Computed values

Formula  Symmetry  Theory  Result
calcium titanium ruthenium oxide Ca15Ti15Ru2O48  #1  r2SCAN  bulk modulus 179 GPa
Zr2TiPb2C2  R-3m  r2SCAN  net magnetic moment 0.00 μB per atom